DFT results

amorphous phase of InGaZnO4 (270 K/ps quench), In atom (bonded to 6 O; 2.65 Å from the defect) at interstitial H (charge +1; as a hydroxyl; nearest metals Zn at 2.6 Å, In at 2.6 Å, In at 2.7 Å, Ga at 3.4 Å and Ga at 3.4 Å) by r2SCAN (remark: such values missed their lab check, which had only other elements; a learned potential made the glass; the sign means little, as η is near 1) → ¹¹⁵In quadrupolar coupling constant C_Q -146 MHz, electric field gradient asymmetry parameter 0.95